{"formula": "SiHI2 adsorbed on Si-terminated TaSi2(10-12) precovered with 6.5 I per nm²", "case": "surface cell area 1.53 nm²", "xc": "rev-vdW-DF2", "remark": "the surface itself rearranges; the layer rearranges into a higher form than its reference, and a lower one may exist; the search may have missed a lower arrangement of the layer", "q_ads (Bader) [e]": -0.10, "ΔΦ (after minus before adsorption) [eV]": -0.05, "highest adsorbate normal-mode frequency (harmonic approximation) [cm^-1]": 2108}